Simulation summary

crystal & space group & case & method & volume per atom [Å^3/atom] \\
\hline
YLiSi & P-62m & -1.2% biaxial strain in the (0001) plane & DFT (PBEsol) & 19.2 \\
rhombohedral GaAlAsBi & R3m & (112̄0) biaxial strain, ε = +0.5% & DFT (LDA) & 26.6 \\
monoclinic Hf₂ZrSiO₈ & Pm & - & DFT (PBEsol) & 11.3 \\
orthorhombic TaTiO₄ & Pmn2₁ & (100) biaxial strain, ε = -1% & PET-OMat-S (machine-learned potential) & 11.3 \\
tetragonal Ca₃H₂I₄ & I4/mmm & at 3 GPa & DFT (PBEsol) & 32.4 \\
tetragonal PtRuBe₂ & P4/mmm & at 6 GPa & r2SCAN+rVV10 & 10.6 \\
TiAlI6 & R3 & - & rVV10 & 35.8 \\
hexagonal AuPt & P6̄m2 & - & DFT (PBE) & 16.8 \\
K2TaNbO6 & Fm-3m & at 2.5 GPa & DFT (r2SCAN) & 12.8 \\
tetragonal SnHfSe₄ & P4/mmm & - & DFT (PBE) & 25.2 \\
Fe2AsBr & P-6m2 & - & DFT (PBEsol) & 16.4 \\
trigonal zinc silicon nitride (ZnSiN₂) & P3m1 & (0001) biaxial strain, ε = +2.4% & PBE+D3(BJ) & 10.9 \\